DFT results

According to r2SCAN+rVV10, AsCaNSr2 (space group #74) has a Ca–N nearest-neighbor distance of 2.40 Å, a Sr–N nearest-neighbor distance of 2.56 Å and a Ca–As nearest-neighbor distance of 3.01 Å.

At the r2SCAN meta-GGA level, SrGa2As2O7 (space group R32) shows a Ga–O nearest-neighbor distance of 1.76 Å, an As–O nearest-neighbor distance of 1.79 Å and a Sr–O nearest-neighbor distance of 2.59 Å.

At the r2SCAN meta-GGA level, natisite-type GeNa2O5Ti shows a Ti–O nearest-neighbor distance of 1.71 Å, a Ge–O nearest-neighbor distance of 1.75 Å and a Na–O nearest-neighbor distance of 2.29 Å.

According to r2SCAN+U, titanium metaphosphate (TiP3O9) (space group #9) has a P–O nearest-neighbor distance of 1.48 Å and a Ti–O nearest-neighbor distance of 1.99 Å.

According to r2SCAN+U, MgNiTi2O6 (magnesium nickel titanium oxide) (space group #146) has a Ti–O nearest-neighbor distance of 1.87 Å, a Mg–O nearest-neighbor distance of 2.04 Å and a Ni–O nearest-neighbor distance of 2.06 Å.

At the r2SCAN meta-GGA level, Ba2CaO3 (barium calcium oxide) (space group #164) shows a Ca–O nearest-neighbor distance of 2.52 Å and a Ba–O nearest-neighbor distance of 2.72 Å.

At the r2SCAN meta-GGA level, Ba3Nb2O7 (barium niobium oxide) (space group #139) shows a Nb–O nearest-neighbor distance of 2.05 Å and a Ba–O nearest-neighbor distance of 2.68 Å.

At the r2SCAN meta-GGA level, Sc6MoO12 (scandium molybdenum oxide) (space group #148) shows a Mo–O nearest-neighbor distance of 1.92 Å and a Sc–O nearest-neighbor distance of 2.03 Å.